DFT results

Within r2SCAN+rVV10 with HSE06 band edges, ZnSiAs$_{2}$(110) on top of Pb$_{2}$ZrTiO$_{6}$(100) [perovskite (110)] is found to have a VBO (film − the substrate) of 2.41 eV.